Task: estimate the DD-r2SCAN result for N on C's site next to interstitial F in 4H-SiC [P63mc] (in its lowest form at each charge) (remark: not checked against measurements).
Answer: lowest eigenvalue of the elastic dipole tensor in charge state 0 (positive for lattice expansion) 7.5 eV, second-largest principal component of the elastic dipole tensor for charge state 0 (positive if the defect expands the lattice) 8.7 eV and maximum eigenvalue of the elastic dipole tensor P_ij for q = 0 (positive = expansive) 9.1 eV

Task: estimate the HSE06 hybrid DFT result for the (Al_{Hf}–H_{i}) defect complex in polar orthorhombic HfO2 [Pca21] (global-minimum configuration found for each charge state) (remark: not checked against measurements).
Answer: lowest eigenvalue of the elastic dipole tensor in charge state 0 (positive for lattice expansion) -9.3 eV, second-largest principal component of the elastic dipole tensor for charge state 0 (positive if the defect expands the lattice) -3.2 eV and maximum eigenvalue of the elastic dipole tensor P_ij for q = 0 (positive = expansive) 7.7 eV